Computed values

According to a study of an altermagnet's splitting in HSE06 (with r²SCAN's k-mesh correction), CoLi2OSe (I4/mmm) has a HSE06 mean altermagnetic band splitting of 0.041 eV.
According to rev-vdW-DF2, YThTeBr5 (Pm) has a formation energy of -1.69 eV/atom.
At the r²SCAN level, CaPb3Sr5 (Imm2) shows a formation energy of -0.69 eV/atom.
At the r²SCAN level, thallic chloride (TlCl3) (C2/c) shows a total magnetic moment per atom of 0.00 Bohr magnetons per atom.
At the HSE06 level, CCOC (Ca2CuO2Cl2) (I4/mmm) shows a theoretical direct band gap of 3.73 eV and a density ρ of 3.52 g/cm^3.
According to r²SCAN, Li7NbO6 (R3) has an atomic volume of 9.2 Å³ per atom.
At the LAK level, MgP2Sr2 (Ibam) shows an atomic volume of 26.7 Å³ per atom.
At the r²SCAN level, InLu2Ni2 (Cmmm) shows an atomic volume of 19.0 Å³ per atom.